Compound  Space group  Case  Method  Remark  Result
SnGe  #156  (0001)-plane biaxial strain: +1.2%  GFN1-xTB (tight binding)  -  E_strain 2.472 meV per atom; mean in-plane stress σ_∥ (positive = tensile) 1.013 GPa
Ga7N2P5  #160  (0001)-plane biaxial strain: +1.5%  GFN1-xTB (tight binding)  -  E_strain 4.266 meV per atom; mean in-plane stress σ_∥ (positive = tensile) 2.228 GPa
θ-Al2Cu  I4/mcm  +1% biaxial strain in the (001) plane  PET-OMat-S (machine-learned potential)  -  E_strain 1.433 meV per atom; mean in-plane stress σ_∥ (positive = tensile) 1.556 GPa
lithium orthoantimonate  #139  (001)-plane biaxial strain: +2.4%, cell clamped out of plane  PBEsol  -  E_strain 10.28 meV per atom; mean in-plane stress σ_∥ (positive = tensile) 7.548 GPa
HfV2C2Si  #156  (0001)-plane biaxial strain: -2.4%  PET-OMat-S (machine-learned potential)  -  E_strain 12.80 meV per atom; mean in-plane stress σ_∥ (positive = tensile) -7.215 GPa
tetrataenite (NiFe)  -  (001)-plane biaxial strain: -0.5%  PET-OMat-S (machine-learned potential)  -  E_strain 0.382 meV per atom; mean in-plane stress σ_∥ (positive = tensile) -1.109 GPa
HfS2  -  sheet, +1.5% biaxial strain in its plane  PBEsol  -  E_strain 5.251 meV per atom; average in-plane stress σ_2D (+ tensile, − compressive) 1.444 N/m
Si2CGe  #8  (001)-plane biaxial strain: +2%  PBEsol  doubtful  E_strain 7.912 meV per atom
Ge3SiO8  #10  (100)-plane biaxial strain: +1%  rigid-ion Morse (force field)  -  E_strain 3.056 meV per atom; mean in-plane stress σ_∥ (positive = tensile) 5.307 GPa
PtNi5  #10  uniaxial strain ε = +1.5% along [010]  MEAM (force field)  -  E_strain 2.130 meV per atom; uniaxial tensile stress (negative in compression) 3.737 GPa
NbSSe  P-6m2  +1.5% uniaxial strain along [0001]  LDA  -  E_strain 0.936 meV per atom; uniaxial tensile stress (negative in compression) 0.915 GPa
rock-salt cesium iodide  -  (111)-plane biaxial strain: +1%  PET-MAD-S 1.6+D3(BJ) (machine-learned potential)  -  E_strain 0.249 meV per atom; mean in-plane stress σ_∥ (positive = tensile) 0.088 GPa
WSn3O8  Pmmm  -0.5% biaxial strain in the (100) plane  PBEsol  -  E_strain 0.579 meV per atom; mean in-plane stress σ_∥ (positive = tensile) -1.188 GPa
SnS2  -  sheet, +1.5% biaxial strain in its plane  LDA  -  E_strain 4.412 meV per atom; average in-plane stress σ_2D (+ tensile, − compressive) 1.358 N/m
Ge3Si3N8  C2  +1.5% biaxial strain in the (010) plane  MACE-MPA-0 (machine-learned potential)  -  E_strain 4.704 meV per atom; mean in-plane stress σ_∥ (positive = tensile) 4.618 GPa
T2-phase sodium niobate  -  (100)-plane biaxial strain: -1%  PBEsol  -  E_strain 2.975 meV per atom; mean in-plane stress σ_∥ (positive = tensile) -3.795 GPa